DFT results

With DFT-PBE, we obtain for NdAlGe (I41md) a formation energy of -0.68 eV per atom. With optB88-vdW, we obtain for livingstonite (HgSb4S8) a formation energy of -0.29 eV per atom. As measured, Na2SiO3 (Cmc21) has a formation enthalpy of -1554.9 kJ/mol (298 K). With vdW-DF2, we obtain for Na2SiO3 (Cmc21) a formation energy of -2.58 eV per atom. Calculations on InPS4 (I-4) with r2SCAN0 yield a formation energy of -0.54 eV per atom. With HSEsol, we obtain for sulvanite Cu3VS4 (P-43m) a formation energy of -0.73 eV per atom. With r2SCAN0, we obtain for orthorhombic perovskite NaOsO3 a formation energy of -1.42 eV per atom. With DFT-r2SCAN, we obtain for CaZn2P2 (P-3m1) a formation energy of -0.85 eV per atom. Calculations on NaYTe4O10 (P42/nbc) with DFT-r2SCAN yield a formation energy of -1.71 eV per atom. Experiment gives FeF2 (P42/mnm) a formation enthalpy of -707.1 kJ/mol (tetragonal, 298 K). With B3LYP, we obtain for rutile FeF2 (P42/mnm) a formation energy of -2.68 eV per atom. Calculations on Gd(NO3)(OH)2 (P21) with BEEF-vdW yield a formation energy of -1.47 eV per atom. Calculations on SrMg3SiN4 (I41/a) with B3LYP yield a formation energy of -1.12 eV per atom. Calculations on ZrSiS (P4/nmm) with vdW-DF2 yield a formation energy of -1.10 eV per atom. Experimentally, Fe2B (I4/mcm) has a formation enthalpy of -71.2 kJ/mol (tetragonal). With vdW-DF3-opt2, we obtain for tetragonal Fe2B (I4/mcm) a formation energy of -0.32 eV per atom. Calculations on TlBiTe2 (R-3m) with revPBE+D3 yield a formation energy of -0.28 eV per atom. With DFT-PBEsol, we obtain for CsGdZnTe3 (Cmcm) a formation energy of -1.09 eV per atom. When CuSO4 (Pnma) is measured, the formation enthalpy is -184.36 kcal/mol (chalcocyanite). Calculations on chalcocyanite (CuSO4) with DFT-r2SCAN yield a formation energy of -1.19 eV per atom. With B3LYP, we obtain for GdScO3 (Pnma) a formation energy of -3.83 eV per atom. When KO2 (I4/mmm) is measured, the formation enthalpy is -284.5 kJ/mol (tetragonal, 298 K). With DFT (LDA), we obtain for CaC2-type KO2 a formation energy of -1.12 eV per atom. With r2SCAN+D4, we obtain for HfAu (P4/nmm) a formation energy of -0.57 eV per atom. Calculations on LuAu2 (I4/mmm) with r2SCAN+rVV10 yield a formation energy of -0.92 eV per atom. Experimentally, SeO2 (P42/mbc) has a formation enthalpy of -56.33 kcal/mol (298 K). Calculations on α-SeO2 with MACE-MPA-0 (a learned potential that was trained on PBE), at its own relaxed structure and not DFT's yield a formation energy of -0.64 eV per atom. As measured, FeB (Pnma) has a formation enthalpy of -70 kJ/mol, or -0.363 eV/atom (approximate value). With revPBE, we obtain for β-FeB (Pnma) a formation energy of -0.35 eV per atom. Calculations on SrIn2As2 (P63/mmc) with r2SCAN+rVV10 yield a formation energy of -0.80 eV per atom. Calculations on BaLa2ZnO5 (I4/mcm) with PBE0 yield a formation energy of -2.92 eV per atom.